crystal & case & theory & remark & result \\
\hline
borophosphosilicate glass (BPSG) with 3 B and 2 P atoms per 14 Si atoms (Si₂₈B₆P₄O₇₅ cell) & reaction B-O + H2S → B-SH + H-O of one molecule with one B-O bond, at one 1.36 Å bond picked as typical, with the attacked B bonded to 3 O, and the leaving O to 1 B and 1 Si at an angle of 137° to the bond & r²SCAN+rVV10 & barely checked against measurements; the glass is a bond-switching model; probably about 0.2 eV too low, to judge by coupled cluster on molecules; the attacked bond doesn't fully break & energy of the activated complex relative to the free gas and the bare glass 1.82 eV; energy barrier relative to the most stable pre-reaction complex at the bond 1.77 eV \\
the reaction Sc(Me-amd)Cp2* → Sc(cyclo[CCHCHCHCH])(Me-amd)(Cp)* + H* on Al/Sc-terminated Al3Sc(111) precovered with 10.3 Sc per nm² & 2.03 nm² cell, Me-amd: N,N'-dimethylacetamidinate & harmonic transition-state theory on optB88-vdW//rev-vdW-DF2 & the same calculation in rev-vdW-DF2 missed its lab check on clean surfaces' barriers; the barrier may be far too high, as the path may not begin at the reactant's lowest pose; the surface itself rearranges; the program warned about an electronic state; the barrier may be far too high, as the top wasn't joined to the reactant; no saddle, as the path falls straight to the products; may be too fast, as any rise to the separated fragments isn't counted & reactive sticking coefficient at 300 °C (log10) 0.0 \\
a free-standing (111) film of 10 cation layers cut from polar orthorhombic (Pca21) HfO2 & polar axis c, with 1 × (OH⁻ added on the positive face and H⁺ added on the negative face) per 45 Å² cell & r²SCAN+rVV10 & not checked against measurements & fraction of the bulk polar displacement present at the slab centre, along the bulk polar direction 103 %; magnitude of the cation off-centring relative to the anions, parallel to the surface, at the centre of the film 0.235 Å; mid-film polar displacement δ_z (cations relative to anions, z toward the positive face) 0.180 Å \\
Mg diffusion along the [12̄10] symmetric tilt boundary with a (101̄2) boundary plane in hcp Ru & - & DFT-r2SCAN & this method missed its lab check; may depend on the cell's width & magnesium interstitial or interstitialcy migration barrier in the [101̄1̄] direction 3.01 eV \\
(O₂)_i in a-InZnO (In:Zn = 2:1) & at a site beside a void where it rests at charge 0 as a triplet O2 molecule, with O bonded to Zn at 2.45 Å, and O bonded to In at 2.59 Å & DFT-HSE06 & a learned potential made the glass; not checked against measurements, and a related check on crystals missed; one site in one model; includes a lasting rearrangement of the glass & E_CBM - E(-1/-2) -0.04 eV \\
Sn/Pt(111) (single adatom) & - & DFT-PBEsol & the same calculation in r2SCAN+rVV10 missed its lab check on metal adatoms & adatom binding energy relative to the free atom (negative = bound) -5.407 eV \\
bare NiAl(110) & ordered monolayer of the thiol C4H10S (R-SH → RS* + ½ H2, R = butyl), 3.46 molecules per nm², 2 per cell & BEEF-vdW on rev-vdW-DF2 geometries & this kind of calculation missed its lab check; such changes were mostly too negative & work function change upon coating -1.37 eV \\
tetragonal Hf₀.₅Zr₀.₅O₂:Al,Ta (P42/nmc, 6.25% Al and 6.25% Ta relative to all cations) & clamped to the polar phase's (001) plane at 0% biaxial strain, in its own lowest orientation, one quasi-random Hf14Zr14Al2Ta2O64 cell & DFT-PBEsol & not checked against measurements; the tetragonal cell is distorted, and is tetragonal only on average & pseudocubic short-axis length 4.996 Å; intermediate pseudocubic lattice parameter 5.051 Å; max(a_pc, b_pc, c_pc) 5.243 Å \\
layered hexagonal AlN alloyed with Ca and Zr (8.33% and 8.33% of the cation sublattice, respectively), flat layers imposed & clamped to the wurtzite phase's (0001) plane at -1% biaxial strain, one quasi-random Al40Ca4Zr4N48 cell & HSE06 on r²SCAN+rVV10 geometries & not checked against measurements & VBM relative to the wurtzite film's VBM (anion-aligned) 0.83 eV; CBM relative to the wurtzite film's CBM (anion-aligned) 0.11 eV \\
reaction Zr(MeCp)* → Zr* + (MeCp)* on Al-terminated D023-ZrAl3(110) & - & harmonic transition-state theory on optB88-vdW//rev-vdW-DF2 & the same calculation in rev-vdW-DF2 missed its lab check on barriers & log10 of the forward rate constant in s⁻¹ at 200 °C -11.7; log10 of the forward rate constant in s⁻¹ at 300 °C -7.6; log10 of the forward rate constant in s⁻¹ at 400 °C -4.6; log10 of the backward rate constant in site⁻¹ s⁻¹ at 300 °C and unit coverages 8.9 \\
a-InGaZnO (In:Ga:Zn = 2:1:1) & O atom (bonded to 1 In, 2 Ga and 1 Zn; 3.10 Å from the defect) at an O vacancy with one H 2.1 Å away (charge -1; as H on metal; the missing O was bonded to 2 Ga and 1 Zn; the metals nearest to the vacant site are Ga at 1.6 Å, Zn at 1.9 Å, Ga at 1.9 Å, Ga at 2.7 Å and Zn at 3.4 Å) & DFT-r2SCAN & such values missed their lab check; a learned potential made the glass; it may ionize in a larger cell; metals trap two of the electrons, and in HSE06 such forms are almost never as stable as charge +1 & ¹⁷O QCC (C_Q) -1.63 MHz; EFG tensor asymmetry 0.41 \\
heavily manganese-doped GaN (P63mc, 2.78% of the gallium replaced, 1.2×10²¹ dopant atoms/cm³) & periodic array of neutral dopants, at the undoped r2SCAN lattice, site symmetry 3m, no spin-orbit coupling & HSE06 on r²SCAN geometries & not checked against measurements & calculated mean energy of the third-lowest majority-spin Mn d level in the gap (above the valence band edge) 1.44 eV; calculated bottom of the third-lowest majority-spin Mn d level in the gap (above the valence band edge) 1.39 eV; calculated top of the third-lowest majority-spin Mn d level in the gap (above the valence band edge) 1.52 eV; filling of the third-lowest majority-spin Mn d level in the gap 20 %; share on Mn of the third-lowest majority-spin Mn d level in the gap 45 % \\